With LDA, we obtain for tetragonal scandium copper silicide (ScCu6Si2) [P4/mmm] an electronic density of states near the Fermi level (within about 0.4 eV) of 0.342 states/eV per atom.
With r²SCAN, we obtain for the point defect Si_P (site 3 of 3) in triclinic In5AlP3As3 [P1] (1 in 6) an energy of substitution of 2.0 eV.
With r2SCAN+rVV10, we obtain for a 2D sheet of tetragonal FeWO4Cl [P4/nmm] (2 layers) (remark: not the ground state) a cleaving energy of 0.6 J m⁻².
Calculations on rhombohedral MgSnGe2O6 [R3] with LDA yield a cell volume per atom of 13 A^3/atom.